ZrNi6Al (P4/mmm) by PBEsol -> electronic density of states near the Fermi level (within about 0.4 eV) 0.770 states/eV per atom
Ir2VNb (#123) by LDA -> electronic density of states near the Fermi level (within about 0.4 eV) 1.007 states/eV per atom
InGa4P2Sb3 (Cm) by HISS (remark: doubtful: the average over energy may be far from the value at the Fermi level itself, and can even change the other way) -> electronic density of states near the Fermi level (within about 0.4 eV) 0.005 states/eV per atom
AgLa4Mg3 (#123), neutral lanthanum interstitial (La_{i}), supercell of 32 atoms by PBEsol -> electronic density of states near the Fermi level (within about 0.4 eV) 0.968 states/eV per atom